Within BEEF-vdW, Ca6 Mg2 Sr1 (space group P4/mmm, no. 123) is found to have a density of states N(E) averaged over approximately EF ± 0.4 eV of 1.128 states/eV per atom.